We ran r²SCAN on Al in Im-3m (remark: elastically unstable) and found that its elastic constant (C11) is 57.3 GPa, its elastic constant (C12) is 95.9 GPa and its elastic constant (C44) is 56.2 GPa. We ran r²SCAN on NASICON-type O12P3RbTi2 and found that its elastic constant (C11) is 178 GPa, its elastic constant (C12) is 72.7 GPa, its elastic constant (C13) is 109 GPa, its elastic constant (C33) is 241 GPa, its elastic constant (C44) is 85.8 GPa and its elastic constant (C14) is -11.7 GPa. We ran r²SCAN on ScAu2Sb in P4/mmm and found that its elastic constant (C11) is 141 GPa, its elastic constant (C12) is 99.2 GPa, its elastic constant (C13) is 90.7 GPa, its elastic constant (C33) is 111 GPa, its elastic constant (C44) is 24.4 GPa and its elastic constant (C66) is 38.3 GPa. When Pd3Au2Ga2 in C2/m is calculated with r²SCAN, the elastic constant (C11) is 156 GPa, the elastic constant (C12) is 151 GPa, the elastic constant (C13) is 95.3 GPa, the elastic constant (C22) is 207 GPa, the elastic constant (C23) is 95.1 GPa and the elastic constant (C33) is 184 GPa. When Ba3Ag4As4 in Immm is calculated with r2SCAN+rVV10, the elastic constant (C44) is 19.8 GPa, the elastic constant (C55) is 28.8 GPa and the elastic constant (C66) is 35.1 GPa. When Co3InTi2 in P-3m1 is calculated with r²SCAN, the elastic constant (C11) is 287 GPa, the elastic constant (C12) is 98.7 GPa, the elastic constant (C13) is 93.9 GPa, the elastic constant (C33) is 282 GPa, the elastic constant (C44) is 86.9 GPa and the elastic constant (C14) is 12.8 GPa. We ran r²SCAN on Ca2O6ScZr in P2_1/c and found that its elastic constant (C11) is 235 GPa, its elastic constant (C12) is 90.8 GPa, its elastic constant (C13) is 114 GPa, its elastic constant (C22) is 258 GPa, its elastic constant (C23) is 116 GPa and its elastic constant (C33) is 187 GPa. We ran r²SCAN on AuCaF6 in P-1 and found that its elastic constant (C24) is 0.3 GPa, its elastic constant (C25) is 1.9 GPa, its elastic constant (C26) is 6.1 GPa, its elastic constant (C34) is 20.1 GPa, its elastic constant (C35) is -3.7 GPa and its elastic constant (C36) is 2.3 GPa.